Simulation summary

CHCCHCHCO adsorbed on Mo(110) was studied in optB88-vdW//rev-vdW-DF2 (remark: the same calculation in rev-vdW-DF2 missed its lab check), where its formation energy referenced to gas-phase CH4, H2O and H2 equals 3.03 eV.
substitutional N at the O site in a-InGaZnO with In:Ga:Zn = 4:2:3 (O site coordinated by one Ga (1.82 Å), two Zn (1.97, 2.02 Å) and one In (2.26 Å) in the pristine host, Fermi level at CBM, relative to ½N2 and ½O2) was studied in HSE (remark: a learned potential made the glass; not checked against measurements, and a related check on crystals missed; a single hole may be bound too weakly; one site in one model), where its defect formation energy, q = 0 equals 5.14 eV.
interstitial H near the interface of SiO2 on Si0.75Ge0.25(001) strained to Si (5.6 Å into the amorphous SiO2 from interface 1, bonded to 1 O at charge +1, bonded to 1 Si at charge -1, Fermi level at the VBM of Si0.75Ge0.25, against H2 molecules) was studied in HISS (remark: one site in one model; not checked against measurements), where its formation energy (q = +1) equals 1.01 eV and its formation energy (q = 0) equals 2.44 eV.
Within HSE06 (relaxed in HSE06), an interstitial N2 molecule in amorphous In-Ga-Zn oxide (In:Ga:Zn = 2:1:1) (void-adjacent site where it sits as molecular N2 in charge state 0, neither N bonded to a metal, EF at the CBM, relative to N2 gas) (remark: a learned potential made the glass; not checked against measurements; without dispersion; one site in one model) is found to have a defect formation energy, q = 0 of 1.48 eV.
Within r2SCAN+rVV10//rev-vdW-DF2, the Cu(CH3C(O)CHC(CH2)O) adsorbate on the Cu(111) slab (remark: the same calculation in rev-vdW-DF2 missed its lab check) is found to have a formation energy relative to Cu(s), CH4(g), H2O(g) and H2(g) of 6.40 eV.
F_i defect in amorphous In-Ga-Zn oxide, cation ratio In:Ga:Zn = 10:1:1 (site where it relaxes to a fluoride ion in the -1 charge state, d(F–Zn) = 2.10 Å, d(F–In) = 2.17, 2.35 Å, EF = EC, μ_F = ½E(F2)) was studied in HISS (remark: a learned potential made the glass; not checked against measurements; one site in one model), where its defect formation energy, q = -1 equals -3.43 eV.
interstitial O in amorphous In2O3 (at a site where it rests at charge 0 as a peroxide ion, with O bonded to In at 2.24 Å, In at 2.37 Å, In at 2.47 Å, and O bonded to In at 2.28 Å, In at 2.29 Å, In at 2.31 Å, Fermi level at the conduction band minimum, against ½O2) was studied in DD-PBE0 (remark: a learned potential made the glass; not checked against measurements, and a related check on crystals missed; one site in one model), where its defect formation energy, q = 0 equals 0.60 eV and its defect formation energy, q = -2 equals -0.77 eV.
Within DD-PBE0, H_i defect in amorphous In-Ga-Zn oxide, cation ratio In:Ga:Zn = 1:3:6 (mean over sites, EF = E_CBM, vs. ½H2) (remark: a learned potential made the glass; not checked against measurements; some of its traps are shallow in r2SCAN, and may ionise in a larger cell) is found to have a defect formation energy, q = -1 of -0.03 eV.
Within rev-vdW-DF2, CHC adsorbed on Si-terminated NbSi2(10-12) (remark: this method missed its lab check) is found to have an energy of formation from CH4(g) and H2(g) of 2.11 eV.
Within r2SCAN+rVV10//rev-vdW-DF2, Co(cyclo[CCHCHCHCH])Cp adsorbed on Co/Si-terminated CoSi(100) (remark: the same calculation in rev-vdW-DF2 missed its lab check; the slab's lower magnetic state isn't used) is found to have an E_form (ref. Co(s), CH4(g), H2(g)) of 11.30 eV.
Within RPBE//rev-vdW-DF2, SiOC(CF3)(CHC(CF3)(O)) adsorbed on the Rh(111) surface (remark: the same calculation in rev-vdW-DF2 missed its lab check) is found to have an E_f vs. H2O(g), CH4(g), SiH4(g), HF(g) and H2(g) of 10.45 eV.
COOH adsorbed on Al/Ir-terminated IrAl(110) was studied in r2SCAN+rVV10//rev-vdW-DF2 (remark: the same calculation in rev-vdW-DF2 missed its lab check), where its formation energy referenced to gas-phase H2O, CH4 and H2 equals 0.91 eV.
interstitial Cl in amorphous In-Ga-Zn oxide (In:Ga:Zn = 3:2:1) (at a site where it rests at charge -1 as a chloride ion, with Cl bonded to Zn at 2.29 Å, Ga at 2.57 Å, Fermi level at the conduction band minimum, against ½Cl2) was studied in DD-PBE0 (remark: a learned potential made the glass; not checked against measurements; one site in one model), where its defect formation energy, q = -1 equals -0.18 eV.
Within HISS, near-interfacial V_O in an amorphous Al2O3/InGaZnO4 bilayer, both layers amorphous (layer: amorphous Al2O3, distance from interface 1: 4.3 Å, bonded atoms: 4 Al, Fermi level: VBM of a-InGaZnO4, reference: O2 molecules) (remark: one site in one model; not checked against measurements) is found to have a formation energy (q = +1) of 2.61 eV and a formation energy (q = 0) of 7.37 eV.
N on O's site in amorphous In-Ga oxide (In:Ga = 3:1) (at an O site originally bonded to In at 2.06 Å, In at 2.07 Å, In at 2.10 Å, Fermi level at the conduction band minimum, against ½N2 and ½O2) was studied in HSE06 (relaxed in HSE06) (remark: a learned potential made the glass; not checked against measurements, and a related check on crystals missed; one site in one model), where its defect formation energy, q = +1 equals 5.10 eV, its defect formation energy, q = 0 equals 4.63 eV and its defect formation energy, q = -1 equals 4.86 eV.
Within optB88-vdW//rev-vdW-DF2, CHCHCHCHC* on W(110) (remark: the same calculation in rev-vdW-DF2 missed its lab check) is found to have an energy of formation from CH4(g) and H2(g) of 3.09 eV.
atomic N adsorbed on Ir(111) precovered with 5.8 CH per nm² (1.03 nm² cell) was studied in RPBE//rev-vdW-DF2 (remark: the same calculation in rev-vdW-DF2 missed its lab check on clean surfaces), where its energy of formation from NH3(g) and H2(g) equals 1.38 eV and its change in adsorbate binding energy from the clean surface (positive = weakened, negative = strengthened) equals 0.47 eV.
Within r²SCAN, substitutional Cl at the O site in a-InGaZnO with In:Ga:Zn = 1:3:2 (O site coordinated by one Ga (1.85 Å), two In (2.06, 2.12 Å) and one Zn (2.47 Å) in the pristine host, Fermi level at CBM, relative to ½Cl2 and ½O2) (remark: a learned potential made the glass; not checked against measurements; one site in one model; includes a lasting rearrangement of the glass) is found to have a defect formation energy, q = -1 of 2.77 eV.
Within HISS, one added water molecule (whole or as two hydroxyls) in amorphous In-Zn oxide (In:Zn = 1:3) (at a site beside a void where it rests at charge 0 as two hydroxyls, with O bonded to Zn at 2.01 Å, Zn at 2.04 Å, Zn at 2.06 Å, and O bonded to Zn at 2.04 Å, Zn at 2.08 Å, Zn at 2.09 Å, Fermi level at the conduction band minimum, against water vapour) (remark: a learned potential made the glass; not checked against measurements, and a related check on crystals missed; without dispersion; one site in one model) is found to have a defect formation energy, q = 0 of -1.53 eV.
cyclo-C(CH3)CH2CH2CH2CH2 adsorbed on Ru(0001) was studied in optB88-vdW//rev-vdW-DF2 (remark: the same calculation in rev-vdW-DF2 missed its lab check), where its energy of formation from CH4(g) and H2(g) equals 3.89 eV.
Within HISS, amorphous indium gallium oxide (2:1 In:Ga) with one O replaced by F (parent site O, CN = 4: Ga 1.90 Å, In 2.14 Å, In 2.20 Å, In 2.43 Å, Fermi level: CBM, references: ½F2, ½O2) (remark: a learned potential made the glass; not checked against measurements; one site in one model) is found to have a defect formation energy, q = +1 of -0.93 eV.
Within rev-vdW-DF2, Ti(N(CH3)2) adsorbed on Al-terminated γ-TiAl(110) (remark: this method missed its lab check) is found to have a formation energy relative to Ti(s), CH4(g), NH3(g) and H2(g) of 0.91 eV.
Within HISS, an O vacancy near the interface of HfO2/SiO2 on Si(110) (1.0 Å into the amorphous SiO2 from interface 2, the first interface of SiO2 with HfO2, at a site bonded to 2 Hf + 1 Si, Fermi level at the VBM of Si, against O2 molecules) (remark: one site in one model; includes a wider rearrangement of the stack; not checked against measurements) is found to have a formation energy (q = +2) of 5.40 eV.
Within RPBE//rev-vdW-DF2, Al(dmap)I adsorbed on Al/Ni-terminated NiAl(110) (dmap: 1-dimethylamino-2-propoxide) (remark: the same calculation in rev-vdW-DF2 missed its lab check) is found to have a formation energy (against Al(s), CH4(g), H2O(g), NH3(g), HI(g) and H2(g)) of 2.85 eV.
cyclo[CH(SiI2)CHCHCHCH] adsorbed on Ni/Si-terminated NiSi(010) (axes b < a < c) was studied in optB88-vdW//rev-vdW-DF2 (remark: the same calculation in rev-vdW-DF2 missed its lab check; a bond is so stretched that an adsorbate may be little more than its pieces), where its formation energy ΔEf with respect to gaseous HI, SiH4, CH4 and H2 equals 1.30 eV.
Within r2SCAN+rVV10//rev-vdW-DF2, IrCp adsorbed on Si-terminated IrSi(011) (axes b < a < c) (remark: the same calculation in rev-vdW-DF2 missed its lab check) is found to have an E_form (ref. Ir(s), CH4(g), H2(g)) of 5.08 eV.
cyclic surface species [C(CH2CH3)(SiH)CHCHCHCH] on the Si termination of CoSi2(111) was studied in r2SCAN+rVV10//rev-vdW-DF2 (remark: the same calculation in rev-vdW-DF2 missed its lab check), where its formation energy referenced to gas-phase CH4, SiH4 and H2 equals 6.57 eV.
Within r²SCAN, interstitial H near the interface of Hf0.5Zr0.5O2/SiO2 on Si(001) (1.0 Å into the Si from interface 1, the upper (001) face of Si against SiO2, bonded to 2 Si at charge +1, bonded to 1 Si at charge -1, Fermi level at the VBM of Si, against H2 molecules) (remark: one site in one model; not converged with the cell's size; its depth differs with its charge; not checked against measurements) is found to have a formation energy (q = -1) of 1.62 eV.
Within DD-PBE0, amorphous gallium zinc oxide (5:1 Ga:Zn) with one O replaced by N (site: O, original coordination: 2 Ga (1.84, 1.86 Å) + 1 Zn (2.03 Å), Fermi level: CBM, reference states: ½N2 and ½O2) (remark: a learned potential made the glass; not checked against measurements, and a related check on crystals missed; one site in one model) is found to have a defect formation energy, q = +1 of 7.01 eV and a defect formation energy, q = -1 of 2.41 eV.
adsorbed cyclic CH(SiCl2)CHCHCHCH on the Si-terminated RhSi(011) surface (MnP structure type, lattice parameters b < a < c) was studied in r2SCAN+rVV10//rev-vdW-DF2 (remark: the same calculation in rev-vdW-DF2 missed its lab check), where its formation energy ΔEf with respect to gaseous HCl, SiH4, CH4 and H2 equals 1.86 eV.
Within rev-vdW-DF2, SiF3 adsorbate on NiSi2(111), Si-terminated (remark: this method missed its lab check) is found to have a formation energy referenced to gas-phase HF, SiH4 and H2 of -4.41 eV.
an O vacancy near the interface of amorphous HfO2 on amorphous In2O3 (4.2 Å into the amorphous HfO2 from interface 2, at a site bonded to 3 Hf, Fermi level at the VBM of amorphous In2O3, against O2 molecules) was studied in r²SCAN (remark: one site in one model; a lower structure may be missing; not checked against measurements), where its formation energy (q = +2) equals 1.29 eV.